Calculated properties

Ti2AuB2 [Cmmm]
functional: GGA-PBEsol
remark: without LO-TO splitting
ω<sub>max</sub>(Γ): 841 cm-1

Ta<sub>2</sub>NbPtS<sub>8</sub> [#25]
functional: HSE06+D3(BJ)
remark: without LO-TO splitting
ω<sub>max</sub>(Γ): 416 cm-1

Zr<sub>5</sub>Te [#12]
functional: r2SCAN+SOC
D(E) averaged from about 0.2 eV below to about 0.2 eV above E<sub>F</sub>: 0.972 states/eV per atom

Lu<sub>2</sub>HfO<sub>5</sub> [#63]
functional: GGA-PBEsol
V/N: 15 Å^3/atom